1. Zr₂NbBi (P4/mmm), (110) face, 12.9 Å slab: HSE06 density of states within about 0.2 eV of the Fermi level 0.558 states/eV per atom
2. Mn₆Co₅Ni (Immm), (001) face, 6.0 Å slab: HISS density of states within about 0.2 eV of the Fermi level 0.189 states/eV per atom, largest spin moment on one atom 4.047 μB
3. MgRhCuSn (F-43m): PBEsol density of states within about 0.2 eV of the Fermi level 0.406 states/eV per atom, mean Fermi velocity 7.974 10⁵ m/s, shear modulus (Hill average) 35.34 GPa, Young's modulus (Hill average) 97.16 GPa, elastic constant C11 142.8 GPa, elastic constant C12 122.3 GPa
4. BaCoO2 (P3121), (10-10) surface, 11.5 Å film: r2SCAN (remark: doubtful: the cell isn't fully relaxed) largest spin moment on one atom 2.455 μB
5. Mn₄Rh₄Co₃IrSi₄ (P4̄3m): r2SCAN+rVV10 density of states within about 0.4 eV of the Fermi level 0.229 states/eV per atom, spin polarisation near the Fermi level 92.00 %, largest spin moment on one atom 3.628 μB
6. MoRu₃ (P6₃/mmc): r2SCAN density 11.86 g/cm³, mean distance to the nearest neighbour 2.676 Å, lattice constant a 5.463 Å, lattice constant c 4.324 Å, mean distance from Mo to its 12 nearest neighbours 2.704 Å
7. dimolybdenum carbide (P3̄1m), (101̄0) face, 13.5 Å slab: PET-OMAD-S (machine-learned potential) surface energy 3.3 J/m²
8. Ir₄Zn₅ (I4/mmm), (110) face, 16.9 Å slab: HSEsol work function 5.2 eV
9. LiCaAs (Pnma), (001) face, 3.9 Å slab: HISS calculated band gap 1.6 eV
10. Ni₃Fe (R3̄m), (112̄0) face, 3.7 Å slab: PBEsol calculated band gap 0.0 eV
11. Nb₂W₃Mo₄ (P3̄m1), (112̄0) face, 6.7 Å slab: HSE06 work function 4.8 eV
12. TiRh2 (Pnma), (001) surface, 15.6 Å film: HSE12s calculated band gap 0.0 eV
13. BaGaAlTe₄ (P4/nbm): rev-vdW-DF2 mean electron mass 0.27 electron masses
14. V₄AlC₂P (P6̄m2), silicon incorporated on the carbon sublattice, 1/8 substitution: vdW-DF-cx density of states within about 0.4 eV of the Fermi level 0.542 states/eV per atom
15. Ni₂In₃Sn (Pn3̄m): r2SCAN density 8.216 g/cm³, mean distance to the nearest neighbour 2.671 Å, lattice constant a 6.168 Å, mean distance from Sn to its 4 nearest neighbours 2.671 Å, mean distance from In to its 4 nearest neighbours 2.671 Å
16. tetragonal perovskite lead titanium oxide, rhenium incorporated on the lead sublattice, 1/8 substitution: HSE06 (remark: doubtful) calculated widest gap near the Fermi level 1.077 eV